Calculated properties

hybrid DFT (HSE06) run on NiB (Cmcm), r2SCAN structure, axes a < c < b finished: a-axis ρ₀λ figure of merit in the constant-mean-free-path approximation = 13.4 ×10⁻¹⁶ Ω m², product of bulk resistivity and electron mean free path for current along b, with constant mean free path = 11.3 ×10⁻¹⁶ Ω m², ρ₀λ product along c (constant mean free path approximation) = 8.73 ×10⁻¹⁶ Ω m², product of bulk resistivity and electron mean free path ρ0λ (constant λ, conductivity averaged over directions) = 10.8 ×10⁻¹⁶ Ω m²
DFT-PBEsol run on pentaniobium trisilicide (No. 140), r2SCAN-optimized geometry finished: a-axis ρ₀λ figure of merit in the constant-mean-free-path approximation = 18.7 ×10⁻¹⁶ Ω m², ρ₀λ product along c (constant mean free path approximation) = 16.4 ×10⁻¹⁶ Ω m², product of bulk resistivity and electron mean free path ρ0λ (constant λ, conductivity averaged over directions) = 17.9 ×10⁻¹⁶ Ω m²